Simulation summary

| compound | symmetry | system | functional | theoretical maximum gap around the Fermi energy [eV] | theoretical electronic gap between occupied and empty levels [eV] |
|---|---|---|---|---|---|
| Ta$_{2}$LuYO$_{8}$ | C2 | neutral interstitial H (H$_{\mathrm{i}}$), 24-atom cell | PBEsol | 3.367 | 0.031 |